First-principles data

DFT-HSE06 gives the silicon-vacancy pair (Si_Hf–v_Hf) in hafnon (hafnium silicate) (charge 0, spin 1, about C1 symmetry, nucleus: Hf with 8 O at 1.98 to 2.38 Å, 3.98 Å from the atom with the most spin) (remark: the isotropic part lacks core polarization) a principal ¹⁷⁷Hf hyperfine value (smallest in size) of -5.54 MHz, a principal ¹⁷⁷Hf hyperfine value (middle in size) of -5.67 MHz and a principal ¹⁷⁷Hf hyperfine value (largest in size) of -6.28 MHz.
DFT-HSE06 gives the silicon-strontium pair (Si_Hf–Sr_Hf) in monoclinic hafnium oxide (charge -1, spin 1/2, about C1 symmetry, nucleus: Hf with 7 O at 2.05 to 2.23 Å, 2.16 Å from the atom with the most spin) (remark: this charge is never the stable one; the isotropic part lacks core polarization) a principal ¹⁷⁷Hf hyperfine value (smallest in size) of -9.11 MHz, a principal ¹⁷⁷Hf hyperfine value (middle in size) of -9.27 MHz and a principal ¹⁷⁷Hf hyperfine value (largest in size) of -10.7 MHz.
DFT-HSE06 gives the fluorine-tungsten pair (F_O–W_Hf) in ordered Hf0.5Zr0.5O2 [Pc] (polar orthorhombic phase, Hf and Zr in alternate (001) planes, charge 0, spin 3/2, on the O site with 2 Hf and 1 Zr at a mean 2.11 Å, about C1 symmetry, nucleus: Hf with 7 O at 2.04 to 2.23 Å, 3.33 Å from the atom with the most spin) (remark: hardly checked against measurements for such a metal; the isotropic part lacks core polarization) a principal ¹⁷⁷Hf hyperfine value (smallest in size) of 4.91 MHz, a principal ¹⁷⁷Hf hyperfine value (middle in size) of 5.21 MHz and a principal ¹⁷⁷Hf hyperfine value (largest in size) of 5.74 MHz.